## tetragonal Ca3ZrPd4 (space group No. 123), Nb-for-Zr substitution, 1 in every 4 substituted
DFT (r2SCAN) results
average DOS within approximately ±0.4 eV of the Fermi level: 0.465 states/eV per atom

## Ti3Pd4 (space group R-3)
BLYP results
average DOS within approximately ±0.4 eV of the Fermi level: 1.155 states/eV per atom

## L12 PtCu3, Cd-for-Cu substitution, 1 in every 24 substituted
optB88-vdW results
average DOS within approximately ±0.4 eV of the Fermi level: 0.457 states/eV per atom

## rhombohedral Ti3Ag3S8 (space group No. 166)
HISS+SOC results
average DOS within approximately ±0.4 eV of the Fermi level: 0.241 states/eV per atom

## monoclinic MgIrP (space group No. 14)
DFT (PBEsol) results
average DOS within approximately ±0.4 eV of the Fermi level: 0.220 states/eV per atom

## tetragonal Ru3IrCu2Al6 (space group No. 99), neutral missing Ru atom (site 3 of 3), 48-site supercell
DFT (PBEsol) results
average DOS within approximately ±0.4 eV of the Fermi level: 0.408 states/eV per atom

## ScCuIn (space group P63/mmc), neutral Sc interstitial, 36-atom cell
DFT (PBEsol) results
average DOS within approximately ±0.4 eV of the Fermi level: 0.678 states/eV per atom

## rhombohedral PtAg4 (space group No. 166)
DFT (r2SCAN) results
average DOS within approximately ±0.4 eV of the Fermi level: 0.315 states/eV per atom

## Ta2AgCuAl2 (space group Pm), W substituting for Ta (next to 2 Ag, 7 Al, 3 Cu and 4 Ta), 1 in 12
hybrid DFT (HSE06) results
remark: doubtful: the average over energy may be far from the value at the Fermi level itself, and can even change the other way
average DOS within approximately ±0.4 eV of the Fermi level: 0.378 states/eV per atom

## Zr2PtGe2 (space group P4/mbm), neutral Pt vacancy, 30-atom cell
vdW-DF2 results
remark: doubtful: the average over energy may be far from the value at the Fermi level itself, and can even change the other way
average DOS within approximately ±0.4 eV of the Fermi level: 0.560 states/eV per atom

## L12 NbRu3 (space group Pm-3m), Al substituting for Nb, 25% Al
DFT (r2SCAN) results
average DOS within approximately ±0.4 eV of the Fermi level: 1.097 states/eV per atom

## WPt12Al3 (space group P4/mmm), Pb substituting for Al (site 1 of 2), 1 in 6
DFT (PBEsol) results
average DOS within approximately ±0.4 eV of the Fermi level: 0.497 states/eV per atom

## CaIrO3 (space group Cmcm), In substituting for Ir, 1 in 6
DFT (PBEsol) results
average DOS within approximately ±0.4 eV of the Fermi level: 0.513 states/eV per atom

## CaPd4Ge2 (space group P42/mnm)
hybrid DFT (HSE06) results
average DOS within approximately ±0.4 eV of the Fermi level: 0.374 states/eV per atom

## delta-Al3Ni2, As-for-Al substitution (11-fold site), 1 in every 18 substituted
hybrid DFT (HSE06) results
average DOS within approximately ±0.4 eV of the Fermi level: 0.197 states/eV per atom

## Si4CGe3 (space group Pmm2), Pb substituting for Si (site 8 of 8), 6.25% Pb
DFT-LDA results
average DOS within approximately ±0.4 eV of the Fermi level: 0.118 states/eV per atom

## tetragonal MgLaPd2Zn (space group No. 119)
rev-vdW-DF2 results
average DOS within approximately ±0.4 eV of the Fermi level: 0.487 states/eV per atom

## Sc4RhPd2In (space group R-3m), neutral Pd-on-In antisite, 32-atom cell
EV93 results
average DOS within approximately ±0.4 eV of the Fermi level: 0.671 states/eV per atom

## tetragonal TiTaRu6 (space group No. 123), neutral C in an interstitial position, 32-site supercell
r2SCAN+SOC results
average DOS within approximately ±0.4 eV of the Fermi level: 0.962 states/eV per atom

## trigonal Zr3TiSeTe7 (space group No. 156), Bi-for-Te substitution (site 6 of 7), 1 in every 21 substituted
MS0 results
average DOS within approximately ±0.4 eV of the Fermi level: 0.392 states/eV per atom

## Zr3Sb4 (space group I4/mmm)
hybrid DFT (HSE06) results
average DOS within approximately ±0.4 eV of the Fermi level: 0.399 states/eV per atom

## rhombohedral RuIrNi2Al4 (space group No. 166), In-for-Ir substitution, 1 in every 4 substituted
r2SCAN-L results
average DOS within approximately ±0.4 eV of the Fermi level: 0.476 states/eV per atom

## rhombohedral MgAg3Ga3 (space group No. 148)
DFT (PBEsol) results
average DOS within approximately ±0.4 eV of the Fermi level: 0.240 states/eV per atom

## hexagonal CaY2Cu6 (space group No. 191), neutral missing Y atom, 27-site supercell
DFT (r2SCAN) results
average DOS within approximately ±0.4 eV of the Fermi level: 0.516 states/eV per atom